{"compound": "Rb3NbS2Te2", "space_group": "#42", "method": "r2SCAN+rVV10", "volume [Å³/atom]": 37.6}
{"compound": "YbCuBi", "space_group": "P63mc", "method": "r2SCAN", "volume [Å³/atom]": 23.1}
{"compound": "TaVCo10Cu4", "space_group": "#65", "method": "PBEsol", "remark": "doubtful", "volume [Å³/atom]": 11.0}
{"compound": "MnGe2", "space_group": "#140", "method": "PBEsol", "volume [Å³/atom]": 14.1}